Computed values

crystal, space group, theory, main component Vzz of the EFG tensor at Ni [×10²¹ V/m²], asymmetry parameter of the electric field gradient at Ni, magnitude of the Ni quadrupole coupling constant [MHz], frequency of the uppermost Ni NQR line [MHz], main component Vzz of the EFG tensor at Al [×10²¹ V/m²], asymmetry parameter of the electric field gradient at Al
La5Ni2Al, I4/mcm, r2SCAN meta-GGA, -4.96, 0.10, 19.4, 9.73, -0.62, 0.00